When the formation of SiH₂I and GeH₃I from SiH₂I₂ and GeH₃ via gas-phase abstraction is calculated with PW6B95-D3(BJ)//ωB97X-D3(BJ) (remark: the same calculation in ωB97M-V missed its lab check on activation energies; the saddle lies below the separated products), the doublet TS enthalpy relative to isolated reactants (T = 298 K) is 10.0 kJ/mol.
We ran rev-vdW-DF2 on Al(acac)Cl₂* → AlCl₂* + acac* on the Al-terminated Ni₂Al₃(101̄1) surface (acac: acetylacetonate) (remark: DFT didn't follow the whole path) and found that its Al-O separation at the saddle point for the dissociating bond is 3.36 Å, its magnitude of the imaginary vibrational wavenumber at the saddle point, slab kept rigid is 25 cm-1, its q_Bader(ads) at the TS is -2.95 e and its ΔE_ZPE‡ for the forward reaction is -0.04 eV.
When MoF₅ adsorbed on the Mo(110) surface precovered with 3.6 × 10^14 C₂H₅/cm² (in-plane cell area 1.12 nm²) is calculated with RPBE//rev-vdW-DF2 (remark: the same calculation in rev-vdW-DF2 missed its lab check on clean surfaces; it may split as it lands), the adsorption energy E_ads (negative = bound) is -2.34 eV.
We ran RPBE on rescaled r²SCAN geometries on a free-standing 1.52 nm diameter [100] nanowire of ScAl in Pm3̄m (Al₁₆Sc₁₆ per period, 32 atoms in total) (remark: not checked against measurements) and found that its per-atom excess energy E_exc vs. bulk (0 K) is 0.429 eV atom⁻¹ and its surface excess energy based on nominal area at 0 K is 1.33 J m-2.
When the reaction O(surface) + 2 HF(g) → 2 F(surface) + H2O(g) on rearranged model of F-containing a-Al₂O₃ with O replaced at an areal density of 5.4 nm⁻² by 2 F per O (surface area of 1.11 nm² per cell) is calculated with r²SCAN+rVV10 (remark: not checked against measurements; a rebuilt layer, which a real surface needn't reach; one patch of a glass that a learned potential made), the mean energy of reaction for raising the coverage from 3.6 per nm² to this value is -1.77 eV.
When a nitrogen interstitial in HfZrO₄ in Pc (net spin moment: 0 μB for charge -1, 1 μB for charge -2) is calculated with DD-r²SCAN (remark: one charge is never the lowest (negative U); the host also self-traps holes; such barriers missed their lab check, and real ones can be far lower), the classical activation energy for hole capture at charge -2, from the CC diagram is 0.38 eV.
When a Ga atom (bonded to 4 O; 3.87 Å from the defect) at interstitial H (charge +1; as a hydroxyl; nearest metals In at 2.4 Å, Ga at 2.4 Å, Ga at 2.5 Å, In at 2.6 Å and In at 3.8 Å) in amorphous InGaO_x (In/Ga = 1/1) is calculated with r2SCAN (remark: not checked against measurements; a learned potential made the glass; without the cell's charged background, about 0.2 eV higher per unit of positive charge; with the core hole its sign may differ), the initial-state Ga 1s binding energy relative to the average for gallium in the defect-free film is 0.02 eV and the initial-state chemical shift of the Ga 1s XPS binding energy from the same atom's defect-free value is 0.12 eV.
We ran r²SCAN+rVV10 on a free-standing (101) film of 8 cation layers cut from polar orthorhombic (Pca21) ZrO2 (polar axis c, with 1 H2O taken up on each face per 37 Å² cell) (remark: not checked against measurements; it may have no barrier to the lower form; sensitive to the arrangement of H; only metastable) and found that its ΔE_vac (P+ surface minus P− surface) is -1.61 eV.